DFT results

The reaction Si-O + NH3 → Si-NH2 + H-O of one molecule with one Si-O bond in glassy ZrSiO₄ (one reaction site chosen for a low transition state: 1.67 Å bond, attacked Si 4-fold coordinated by O, leaving O linked to 1 Si and 2 Zr, making angles of 98° and 105° with the bond) was studied in transition-state theory on r2SCAN+rVV10 (remark: not checked against measurements; a learned potential made the glass; other bonds change too; may be several orders of magnitude too high; the search is unsure in glasses with a metal; includes the molecule's move from another atom, where it may react more easily; a higher saddle may lie on the way; no tunnelling or back reaction), where its log10 of the rate constant in s⁻¹ (once the molecule is beside the bond, 25 °C) equals -4.3.